amorphous InGaZnO4 of low density (4.75 g/cm³), O atom (bonded to 1 In, 1 Ga and 1 Zn; 3.05 Å from the defect) at interstitial H (charge -1; as H on metal; nearest metals Ga at 1.5 Å, Ga at 3.2 Å and In at 4.0 Å) by DFT (r2SCAN) (remark: not checked against measurements; a learned potential made the glass; usually not the lowest form at this charge; without the cell's charged background, about 0.2 eV higher per unit of positive charge; with the core hole its sign may differ) => initial-state O 1s binding-energy shift (relative to its element's mean in the defect-free film) -0.01 eV, initial-state O 1s binding-energy shift (relative to the same atom without the defect) -0.01 eV
amorphous indium gallium zinc oxide with an atomic ratio of In:Ga:Zn = 2:1:2, O atom (bonded to 1 In and 2 Ga; 2.70 Å from the defect) at interstitial H (charge -1; as H on metal; nearest metals Ga at 1.6 Å, Ga at 2.1 Å, Zn at 2.9 Å, Ga at 3.2 Å and Ga at 3.2 Å) by DFT (r2SCAN) (remark: not checked against measurements; a learned potential made the glass; usually not the lowest form at this charge; without the cell's charged background, about 0.2 eV higher per unit of positive charge; with the core hole its sign may differ) => initial-state O 1s binding-energy shift (relative to its element's mean in the defect-free film) -0.02 eV, initial-state O 1s binding-energy shift (relative to the same atom without the defect) -0.18 eV
amorphous indium gallium zinc oxide with an atomic ratio of In:Ga:Zn = 1:4:1, O atom (bonded to 3 Ga; 3.08 Å from the defect) at interstitial H (charge -1; as a hydroxyl; nearest metals Ga at 2.4 Å, Ga at 2.5 Å, Ga at 2.9 Å, In at 3.1 Å and Ga at 3.3 Å) by DFT (r2SCAN) (remark: not checked against measurements; a learned potential made the glass; metals trap two of the electrons, and in HSE06 such forms are almost never as stable as charge +1; without the cell's charged background, about 0.2 eV higher per unit of positive charge; with the core hole its sign may differ) => initial-state O 1s binding-energy shift (relative to its element's mean in the defect-free film) -0.43 eV, initial-state O 1s binding-energy shift (relative to the same atom without the defect) 0.11 eV
amorphous indium gallium zinc oxide with an atomic ratio of In:Ga:Zn = 1:1:2, O atom (bonded to 1 Ga and 2 Zn; 2.46 Å from the defect) at interstitial H (charge -1; as H on metal; nearest metals Zn at 1.7 Å, Zn at 1.9 Å, In at 2.2 Å, Zn at 2.7 Å and Ga at 3.5 Å) by DFT (r2SCAN) (remark: not checked against measurements; a learned potential made the glass; usually not the lowest form at this charge; without the cell's charged background, about 0.2 eV higher per unit of positive charge; with the core hole its sign may differ) => initial-state O 1s binding-energy shift (relative to its element's mean in the defect-free film) -0.29 eV, initial-state O 1s binding-energy shift (relative to the same atom without the defect) -0.18 eV
amorphous indium gallium zinc oxide with an atomic ratio of In:Ga:Zn = 2:2:1, O atom (bonded to 1 In, 1 Ga and 1 Zn; 3.36 Å from the defect) at interstitial H (charge +1; as a hydroxyl; nearest metals In at 2.6 Å, Ga at 2.6 Å, In at 2.7 Å, Ga at 2.7 Å and Ga at 3.0 Å) by DFT (r2SCAN) (remark: not checked against measurements; a learned potential made the glass; without the cell's charged background, about 0.2 eV higher per unit of positive charge; with the core hole its sign may differ) => initial-state O 1s binding-energy shift (relative to its element's mean in the defect-free film) 0.25 eV, initial-state O 1s binding-energy shift (relative to the same atom without the defect) 0.17 eV
a-In2O3, O atom (bonded to 3 In; 3.39 Å from the defect) at an O vacancy (charge 0; the missing O was bonded to 3 In; nearest metals In at 1.7 Å, In at 2.0 Å, In at 2.6 Å, In at 3.8 Å and In at 3.8 Å) by DFT (r2SCAN) (remark: not checked against measurements; a learned potential made the glass; it may ionize in a larger cell; with the core hole its sign may differ) => initial-state O 1s binding-energy shift (relative to its element's mean in the defect-free film) -0.21 eV, initial-state O 1s binding-energy shift (relative to the same atom without the defect) -0.15 eV
amorphous In-Zn oxide (In:Zn = 1:2), O atom (bonded to 2 In and 2 Zn; 3.07 Å from the defect) at an O vacancy holding one H (charge -1; as H on metal; the missing O was bonded to 2 In and 2 Zn; nearest metals Zn at 1.9 Å, Zn at 2.0 Å, In at 2.2 Å, In at 2.4 Å and Zn at 3.3 Å) by DFT (r2SCAN) (remark: not checked against measurements; a learned potential made the glass; it may ionize in a larger cell; metals trap two of the electrons, and in HSE06 such forms are almost never as stable as charge +1; without the cell's charged background, about 0.2 eV higher per unit of positive charge; with the core hole its sign may differ) => initial-state O 1s binding-energy shift (relative to its element's mean in the defect-free film) 0.18 eV, initial-state O 1s binding-energy shift (relative to the same atom without the defect) 0.11 eV
amorphous In-Ga-Zn oxide (In:Ga:Zn = 4:2:3), O atom (of a hydroxyl; neighbours Zn at 1.94 Å (which has 4 O), In at 2.15 Å (5 O); H at 0.971 Å; 0.97 Å from the defect) at an O vacancy holding two H (charge +2; as one H on metal and a hydroxyl; the missing O was bonded to 1 In, 1 Ga and 2 Zn; nearest metals Ga at 1.8 Å, Zn at 2.1 Å, In at 2.5 Å, Zn at 2.9 Å and Zn at 3.5 Å) by DFT (r2SCAN) (remark: not checked against measurements; a learned potential made the glass; without the cell's charged background, about 0.2 eV higher per unit of positive charge; with the core hole its sign may differ) => initial-state O 1s binding-energy shift (relative to its element's mean in the defect-free film) 1.36 eV, initial-state O 1s binding-energy shift (relative to the same atom without the defect) 1.65 eV
amorphous In-Ga-Zn oxide (In:Ga:Zn = 1:2:1), O atom (bonded to 1 In and 2 Ga; 2.70 Å from the defect) at an O vacancy holding two H (charge +2; as one H on metal and a hydroxyl; the missing O was bonded to 1 In, 2 Ga and 1 Zn; nearest metals Zn at 1.8 Å, In at 2.0 Å, Ga at 2.4 Å, Ga at 2.8 Å and Ga at 3.2 Å) by DFT (r2SCAN) (remark: not checked against measurements; a learned potential made the glass; includes a lasting rearrangement of the glass; without the cell's charged background, about 0.2 eV higher per unit of positive charge; with the core hole its sign may differ) => initial-state O 1s binding-energy shift (relative to its element's mean in the defect-free film) 0.17 eV, initial-state O 1s binding-energy shift (relative to the same atom without the defect) -0.01 eV
amorphous indium gallium zinc oxide with an atomic ratio of In:Ga:Zn = 3:2:1, O atom (bonded to 4 In; 2.66 Å from the defect) at an O vacancy holding one H (charge +1; as H on metal; the missing O was bonded to 2 In and 2 Ga; nearest metals Ga at 2.1 Å, In at 2.2 Å, In at 2.2 Å, Ga at 2.4 Å and In at 3.5 Å) by DFT (r2SCAN) (remark: not checked against measurements; a learned potential made the glass; without the cell's charged background, about 0.2 eV higher per unit of positive charge; with the core hole its sign may differ) => initial-state O 1s binding-energy shift (relative to its element's mean in the defect-free film) -0.25 eV, initial-state O 1s binding-energy shift (relative to the same atom without the defect) 0.06 eV
amorphous Al2O3 between Ru(0001) electrodes, model's only O atom bonded to three Al and one Ru in the amorphous Al2O3 in a stack by PBEsol on r2SCAN geometries (remark: atoms' shifts narrowly missed their lab check; one small model of the interface; the stack has a lower, rebuilt form; the shift's zero is unsure by a few tenths of an eV) => initial-state O 1s binding-energy shift (relative to the mean line 3 to 5.5 Å from the metal in the amorphous Al2O3) 0.70 eV
a-Ga2O3, O atom (bonded to 3 Ga; 3.24 Å from the defect) at an O vacancy (charge 0; the missing O was bonded to 3 Ga; nearest metals Ga at 1.4 Å, Ga at 1.5 Å, Ga at 2.3 Å, Ga at 3.2 Å and Ga at 3.6 Å) by DFT (r2SCAN) (remark: not checked against measurements; a learned potential made the glass; with the core hole its sign may differ) => initial-state O 1s binding-energy shift (relative to its element's mean in the defect-free film) -0.69 eV, initial-state O 1s binding-energy shift (relative to the same atom without the defect) -0.16 eV
amorphous indium gallium zinc oxide with an atomic ratio of In:Ga:Zn = 3:1:1, O atom (bonded to 3 In and 1 Ga; 3.96 Å from the defect) at interstitial H (charge +1; as a hydroxyl; nearest metals Ga at 2.6 Å, In at 2.6 Å, In at 2.6 Å, In at 3.0 Å and Zn at 3.2 Å) by DFT (r2SCAN) (remark: not checked against measurements; a learned potential made the glass; without the cell's charged background, about 0.2 eV higher per unit of positive charge; with the core hole its sign may differ) => initial-state O 1s binding-energy shift (relative to its element's mean in the defect-free film) 0.90 eV, initial-state O 1s binding-energy shift (relative to the same atom without the defect) 0.14 eV
amorphous In-Ga-Zn oxide (In:Ga:Zn = 3:1:2), O atom (bonded to 3 In and 1 Zn; to 2 In and 1 Zn without the defect; 2.93 Å from the defect) at interstitial H (charge -1; as H on metal; nearest metals Ga at 1.6 Å, Zn at 2.1 Å, In at 3.1 Å, Zn at 3.2 Å and In at 3.3 Å) by DFT (r2SCAN) (remark: not checked against measurements; a learned potential made the glass; usually not the lowest form at this charge; includes a lasting rearrangement of the glass; without the cell's charged background, about 0.2 eV higher per unit of positive charge; with the core hole its sign may differ) => initial-state O 1s binding-energy shift (relative to its element's mean in the defect-free film) 0.00 eV, initial-state O 1s binding-energy shift (relative to the same atom without the defect) 0.19 eV
non-crystalline In-Zn oxide of metal composition In:Zn = 1:3, O atom (bonded to 1 In and 3 Zn; 3.86 Å from the defect) at interstitial H (charge +1; as a hydroxyl; nearest metals Zn at 2.5 Å, Zn at 2.5 Å, Zn at 2.5 Å, Zn at 2.6 Å and Zn at 2.7 Å) by DFT (r2SCAN) (remark: not checked against measurements; a learned potential made the glass; without the cell's charged background, about 0.2 eV higher per unit of positive charge; with the core hole its sign may differ) => initial-state O 1s binding-energy shift (relative to its element's mean in the defect-free film) -0.16 eV, initial-state O 1s binding-energy shift (relative to the same atom without the defect) -0.01 eV
amorphous indium gallium zinc oxide with an atomic ratio of In:Ga:Zn = 5:1:6, O atom (bonded to 4 In; 2.53 Å from the defect) at interstitial H (charge -1; as H on metal; nearest metals In at 1.9 Å, In at 2.0 Å, In at 2.2 Å, Zn at 2.9 Å and In at 3.5 Å) by DFT (r2SCAN) (remark: not checked against measurements; a learned potential made the glass; usually not the lowest form at this charge; includes a lasting rearrangement of the glass; without the cell's charged background, about 0.2 eV higher per unit of positive charge; with the core hole its sign may differ) => initial-state O 1s binding-energy shift (relative to its element's mean in the defect-free film) 0.03 eV, initial-state O 1s binding-energy shift (relative to the same atom without the defect) 0.02 eV
amorphous In-Ga oxide (In:Ga = 1:1), O atom (bonded to 1 In and 2 Ga; 2.54 Å from the defect) at an O vacancy holding one H (charge -1; as H on metal; the missing O was bonded to 1 In and 2 Ga; nearest metals In at 1.5 Å, Ga at 1.7 Å, Ga at 2.7 Å, Ga at 3.5 Å and In at 3.7 Å) by DFT (r2SCAN) (remark: not checked against measurements; a learned potential made the glass; metals trap two of the electrons, and in HSE06 such forms are almost never as stable as charge +1; without the cell's charged background, about 0.2 eV higher per unit of positive charge; with the core hole its sign may differ) => initial-state O 1s binding-energy shift (relative to its element's mean in the defect-free film) 0.03 eV, initial-state O 1s binding-energy shift (relative to the same atom without the defect) 0.05 eV
non-crystalline In-Zn oxide of metal composition In:Zn = 1:1, O atom (bonded to 2 In and 2 Zn; 1.71 Å from the defect) at an O vacancy holding two H (charge +2; as one H on metal and a hydroxyl; the missing O was bonded to 4 In; nearest metals In at 2.0 Å, In at 2.1 Å, In at 2.4 Å, In at 2.6 Å and In at 3.5 Å) by DFT (r2SCAN) (remark: not checked against measurements; a learned potential made the glass; without the cell's charged background, about 0.2 eV higher per unit of positive charge; with the core hole its sign may differ) => initial-state O 1s binding-energy shift (relative to its element's mean in the defect-free film) -0.06 eV, initial-state O 1s binding-energy shift (relative to the same atom without the defect) 0.22 eV
amorphous indium gallium zinc oxide with an atomic ratio of In:Ga:Zn = 1:3:2, O atom (bonded to 2 Ga and 1 Zn; to 1 In, 1 Ga and 1 Zn without the defect; 2.31 Å from the defect) at interstitial H (charge -1; as H on metal; nearest metals In at 1.7 Å, Zn at 1.9 Å, Ga at 2.3 Å, Ga at 2.9 Å and In at 3.3 Å) by DFT (r2SCAN) (remark: not checked against measurements; a learned potential made the glass; usually not the lowest form at this charge; without the cell's charged background, about 0.2 eV higher per unit of positive charge; with the core hole its sign may differ) => initial-state O 1s binding-energy shift (relative to its element's mean in the defect-free film) -0.56 eV, initial-state O 1s binding-energy shift (relative to the same atom without the defect) -0.51 eV
amorphous Ga-Zn oxide (Ga:Zn = 5:1), O atom (bonded to 3 Ga; 3.18 Å from the defect) at interstitial H (charge +1; as a hydroxyl; nearest metals Ga at 2.4 Å, Ga at 2.6 Å, Ga at 2.6 Å, Ga at 2.8 Å and Ga at 3.4 Å) by DFT (r2SCAN) (remark: not checked against measurements; a learned potential made the glass; includes a lasting rearrangement of the glass; without the cell's charged background, about 0.2 eV higher per unit of positive charge; with the core hole its sign may differ) => initial-state O 1s binding-energy shift (relative to its element's mean in the defect-free film) -0.41 eV, initial-state O 1s binding-energy shift (relative to the same atom without the defect) 0.01 eV
amorphous indium gallium zinc oxide with an atomic ratio of In:Ga:Zn = 1:3:6, O atom (bonded to 1 In, 1 Ga and 2 Zn; to 1 In, 1 Ga and 1 Zn without the defect; 2.59 Å from the defect) at an O vacancy holding one H (charge -1; as H on metal; the missing O was bonded to 2 Ga and 2 Zn; nearest metals Ga at 1.3 Å, Zn at 1.8 Å, Zn at 2.0 Å, Zn at 3.1 Å and Ga at 3.6 Å) by DFT (r2SCAN) (remark: not checked against measurements; a learned potential made the glass; metals trap two of the electrons, and in HSE06 such forms are almost never as stable as charge +1; includes a lasting rearrangement of the glass; without the cell's charged background, about 0.2 eV higher per unit of positive charge; with the core hole its sign may differ) => initial-state O 1s binding-energy shift (relative to its element's mean in the defect-free film) 0.18 eV, initial-state O 1s binding-energy shift (relative to the same atom without the defect) 0.40 eV
amorphous Ga-Zn oxide (Ga:Zn = 2:1), O atom (bonded to 3 Ga and 1 Zn; 3.23 Å from the defect) at interstitial H (charge -1; as H on metal; nearest metals Zn at 1.7 Å, Zn at 1.8 Å, Zn at 1.9 Å, Ga at 3.1 Å and Ga at 3.5 Å) by DFT (r2SCAN) (remark: not checked against measurements; a learned potential made the glass; usually not the lowest form at this charge; includes a lasting rearrangement of the glass; without the cell's charged background, about 0.2 eV higher per unit of positive charge; with the core hole its sign may differ) => initial-state O 1s binding-energy shift (relative to its element's mean in the defect-free film) -0.25 eV, initial-state O 1s binding-energy shift (relative to the same atom without the defect) 0.24 eV
amorphous indium gallium zinc oxide with an atomic ratio of In:Ga:Zn = 5:1:3, O atom (bonded to 3 In and 1 Zn; 3.36 Å from the defect) at interstitial H (charge -1; as H on metal; nearest metals In at 1.8 Å, In at 2.3 Å, In at 2.4 Å, Zn at 2.7 Å and In at 3.4 Å) by DFT (r2SCAN) (remark: not checked against measurements; a learned potential made the glass; usually not the lowest form at this charge; includes a lasting rearrangement of the glass; without the cell's charged background, about 0.2 eV higher per unit of positive charge; with the core hole its sign may differ) => initial-state O 1s binding-energy shift (relative to its element's mean in the defect-free film) -0.16 eV, initial-state O 1s binding-energy shift (relative to the same atom without the defect) -0.26 eV
amorphous Ga-Zn oxide (Ga:Zn = 1:2), O atom (neighbours Ga at 1.86 Å (which has 4 O), Zn at 2.01 Å (3 O), Zn at 2.05 Å (4 O), Zn at 2.15 Å (4 O); 2.57 Å from the defect) at an O vacancy holding one H (charge -1; as H on metal; the missing O was bonded to 1 Ga and 3 Zn; nearest metals Zn at 1.5 Å, Zn at 1.6 Å, Zn at 1.8 Å, Zn at 2.0 Å and Zn at 3.3 Å) by DFT (r2SCAN) (remark: not checked against measurements; a learned potential made the glass; metals trap two of the electrons, and in HSE06 such forms are almost never as stable as charge +1; without the cell's charged background, about 0.2 eV higher per unit of positive charge; with the core hole its sign may differ) => initial-state O 1s binding-energy shift (relative to its element's mean in the defect-free film) 0.38 eV, initial-state O 1s binding-energy shift (relative to the same atom without the defect) 0.63 eV
non-crystalline Ga-Zn oxide of metal composition Ga:Zn = 1:1, O atom (bonded to 3 Zn; 3.20 Å from the defect) at an O vacancy holding one H (charge -1; as H on metal; the missing O was bonded to 2 Ga and 2 Zn; nearest metals Ga at 1.5 Å, Ga at 1.6 Å, Zn at 1.9 Å, Zn at 2.4 Å and Zn at 2.9 Å) by DFT (r2SCAN) (remark: not checked against measurements; a learned potential made the glass; metals trap two of the electrons, and in HSE06 such forms are almost never as stable as charge +1; without the cell's charged background, about 0.2 eV higher per unit of positive charge; with the core hole its sign may differ) => initial-state O 1s binding-energy shift (relative to its element's mean in the defect-free film) -0.99 eV, initial-state O 1s binding-energy shift (relative to the same atom without the defect) 0.09 eV
amorphous indium gallium zinc oxide with an atomic ratio of In:Ga:Zn = 1:1:4, O atom (bonded to 1 In and 3 Zn; 3.34 Å from the defect) at an O vacancy holding one H (charge -1; as H on metal; the missing O was bonded to 4 Zn; nearest metals Zn at 1.5 Å, Zn at 1.7 Å, In at 2.1 Å, Zn at 2.7 Å and Zn at 3.3 Å) by DFT (r2SCAN) (remark: not checked against measurements; a learned potential made the glass; it may ionize in a larger cell; metals trap two of the electrons, and in HSE06 such forms are almost never as stable as charge +1; without the cell's charged background, about 0.2 eV higher per unit of positive charge; with the core hole its sign may differ) => initial-state O 1s binding-energy shift (relative to its element's mean in the defect-free film) -0.27 eV, initial-state O 1s binding-energy shift (relative to the same atom without the defect) -0.06 eV
non-crystalline In-Ga oxide of metal composition In:Ga = 3:1, O atom (bonded to 4 In; 3.56 Å from the defect) at an O vacancy (charge +2; the missing O was bonded to 3 In; nearest metals In at 2.2 Å, In at 2.3 Å, In at 2.3 Å, In at 3.6 Å and In at 3.6 Å) by DFT (r2SCAN) (remark: not checked against measurements; a learned potential made the glass; without the cell's charged background, about 0.2 eV higher per unit of positive charge; with the core hole its sign may differ) => initial-state O 1s binding-energy shift (relative to its element's mean in the defect-free film) 0.21 eV, initial-state O 1s binding-energy shift (relative to the same atom without the defect) 0.08 eV